DFT results

[r²SCAN+rVV10] TiSrTl2Se4(011) surface in P21212: surface energy = 0.3 J/m2
[DFT (r2SCAN)] VAl2LiN4(230) surface in Pmn21: surface energy = 1.8 J/m2
[r²SCAN+rVV10] SnTl2TeS2(061) surface in Cmcm: surface energy = 0.3 J/m2
[r²SCAN+rVV10] BeZnS2(01-18) surface in R3m: surface energy = 0.7 J/m2
[r²SCAN+rVV10] Sn5PoTe4(11-20) surface in R3m: surface energy = 0.4 J/m2
[r²SCAN+rVV10] Hg2Si3S8(001) surface in P-4: surface energy = 0.3 J/m2
[DFT (r2SCAN)] Ga3Si2As3(10-11) surface in R3m (remark: may be polar): surface energy = 1.1 J/m2
[r²SCAN+rVV10] B4P4H16F4(01-1) surface in P1: surface energy = 0.2 J/m2